First-principles data

formula & symmetry & system & functional & remark & result & experiment \\
\hline
AuInS2 & P3m1, #156 & - & DFT (PBE) & - & lowest zone-centre optic mode frequency (negative when imaginary) 25.58 1/cm & - \\
AlB2-type titanium diboride & P6/mmm, #191 & -1% (11-20) biaxial strain & DFT (r2SCAN) & - & lowest zone-centre optic mode frequency (negative when imaginary) 525.4 1/cm & - \\
ScInAl2N4 & I-4 & - & DFT-LDA & - & lowest zone-centre optic mode frequency (negative when imaginary) 188.1 1/cm & - \\
MgZn2O3 & I-4m2, #119 & biaxially strained by +2.4% in the (001) plane, cell otherwise fixed & DFT (PBEsol) & - & lowest zone-centre optic mode frequency (negative when imaginary) 122.5 1/cm & - \\
PbSe & - & sheet, +1% uniaxial strain in its plane, at right angles to a shortest lattice vector, other dimensions held & PET-OMat-S (machine-learned potential) & - & lowest zone-centre optic mode frequency (negative when imaginary) 12.54 1/cm & - \\
cubic SbK3 & - & - & DFT (PBE) & - & lowest zone-centre optic mode frequency (negative when imaginary) 59.11 1/cm & - \\
Y2InAl2N5 & R3m, #160 & - & MACE-MPA-0+D3(BJ) (machine-learned potential) & - & lowest zone-centre optic mode frequency (negative when imaginary) 68.87 1/cm & - \\
Ge2SSe & - & freestanding sheet, in-plane εxx = εyy = +2% & SevenNet-l3i5 (machine-learned potential) & - & lowest zone-centre optic mode frequency (negative when imaginary) 62.44 1/cm & - \\
thallium bismuth selenide & R-3m, #166 & in the unit cell of TlBiS2 & DFT-LDA & - & lowest zone-centre optic mode frequency (negative when imaginary) 66.66 1/cm & - \\
Hg6S3Se2Te & Cm & - & PET-OMAD-S (machine-learned potential) & - & lowest zone-centre optic mode frequency (negative when imaginary) 12.33 1/cm & - \\
β-copper(I) chloride & - & -3% (0001) biaxial strain & DFT (PBEsol) & - & lowest zone-centre optic mode frequency (negative when imaginary) 36.88 1/cm & - \\
SnTe & R-3m & on the lattice of GeTe & PET-OMat-S (machine-learned potential) & - & lowest zone-centre optic mode frequency (negative when imaginary) 75.69 1/cm & - \\
CdI2-type hafnium diselenide & - & +2% (0001) biaxial strain & PBE+D3(BJ) & - & lowest zone-centre optic mode frequency (negative when imaginary) 98.66 1/cm & - \\
BST50 & P4mm, #99 & - & PET-OMAD-S (machine-learned potential) & - & lowest zone-centre optic mode frequency (negative when imaginary) -86.00 1/cm & - \\
cubic perovskite KNiF3 & Pm-3m & +1.5% biaxial strain in the (001) plane, other dimensions held & DFT (PBE) & not the ground state & lowest zone-centre optic mode frequency (negative when imaginary) 116.0 1/cm & - \\
wurtzite GaN & P63mc & +1.5% biaxial strain in the (0001) plane, other dimensions held & PET-OMat-S (machine-learned potential) & - & lowest zone-centre optic mode frequency (negative when imaginary) 148.3 1/cm & - \\
WGeSi & I4mm, #107 & +1.5% (001) biaxial strain & DFT (PBE) & - & lowest zone-centre optic mode frequency (negative when imaginary) 165.4 1/cm & - \\
CsNS & Amm2, #38 & - & DFT (PBEsol) & - & lowest zone-centre optic mode frequency (negative when imaginary) 97.11 1/cm & - \\
GaAl2 & I4/mmm, #139 & 2.5 GPa & PET-OMAD-S (machine-learned potential) & - & lowest zone-centre optic mode frequency (negative when imaginary) 89.58 1/cm & - \\
GaYN2 & P3m1, #156 & - & DFT (PBE) & - & lowest zone-centre optic mode frequency (negative when imaginary) 118.2 1/cm & - \\
Ge2Si & I-4m2, #119 & +1% (110) biaxial strain & rev-vdW-DF2 & - & lowest zone-centre optic mode frequency (negative when imaginary) 78.72 1/cm & - \\
CaAgScN2 & R3m & - & PET-MAD-S 1.6 (machine-learned potential) & - & lowest zone-centre optic mode frequency (negative when imaginary) 95.13 1/cm & - \\
spinel HgAl2S4 & - & - & DFT (PBE) & - & lowest zone-centre optic mode frequency (negative when imaginary) 64.85 1/cm; linear birefringence (e-ray index minus o-ray index) 0.000 & - \\
bismuth antimonate & P-4m2, #115 & - & SevenNet-0 (machine-learned potential) & - & lowest zone-centre optic mode frequency (negative when imaginary) -200.7 1/cm & - \\
cubic barium titanate & Pm-3m, #221 & uniaxial strain ε = +0.5% along [110] & DFT (PBEsol) & - & lowest zone-centre optic mode frequency (negative when imaginary) -198.8 1/cm; mean clamped-ion dielectric constant 6.732; long-wavelength index of refraction (isotropic average) 2.595 & unstrained BaTiO3 (P4mm): electronic permittivity = 5.76 (approximate, square of visible refractive index 2.4); unstrained BaTiO3 (cubic, Pm-3m): refractive index = 2.4 (single crystal, approximate, above Curie point, interferometry) \\
lutetium oxide & P-3m1, #164 & - & DFT (PBEsol) & - & lowest zone-centre optic mode frequency (negative when imaginary) 106.2 1/cm; mean clamped-ion dielectric constant 4.375 & Lu2O3 (Ia-3): electronic permittivity = 4 \\
Zn2SSe & P3m1, #156 & - & DFT (PBEsol) & - & lowest zone-centre optic mode frequency (negative when imaginary) 59.80 1/cm & - \\
Ti2CdN2 & P4mm, #99 & - & DFT (PBE) & - & lowest zone-centre optic mode frequency (negative when imaginary) 47.13 1/cm & - \\
3C-silicon carbide & F-43m, #216 & uniaxial strain ε = -0.5% along [001] & non-SCC DFTB (tight binding) & - & lowest zone-centre optic mode frequency (negative when imaginary) 761.2 1/cm & - \\
Co2AgCu3 & Pm, #6 & - & MACE-MPA-0 (machine-learned potential) & - & lowest zone-centre optic mode frequency (negative when imaginary) 71.45 1/cm & - \\
ZrRuN2 & R-3m, #166 & sheared by +2.4% between the [0001] and [1-100] axes & BLYP & - & lowest zone-centre optic mode frequency (negative when imaginary) -33.93 1/cm & - \\
hexagonal zinc selenide & - & - & PBE+D3(BJ) & - & lowest zone-centre optic mode frequency (negative when imaginary) 44.22 1/cm & - \\